Calculated properties

Task: estimate the PBEsol result for Fe2Co3Sb4 (Cm).
Answer: mean distance from Fe to its 9 nearest neighbours 2.535 Å and mean distance from Co to its 9 nearest neighbours 2.551 Å